| Crystal | Symmetry | System | Functional | Remark | ⁷⁵As nuclear quadrupole coupling constant [MHz] | Local spin population from Voronoi analysis [electrons] |
|---|---|---|---|---|---|---|
| zinc-blende gallium(III) arsenide | F4̄3m, no. 216 | selenium–vacancy defect pair (Se(As)–Va(Ga)), charge -1, spin 1/2, about Cs symmetry, nucleus: As with 4 Ga at 2.45 to 2.49 Å, 4.17 Å from the atom with the most spin, mean of 2 alike | PBEsol on HSE06 geometries | probably depends on the cell's size | 12.6 | 0.037 |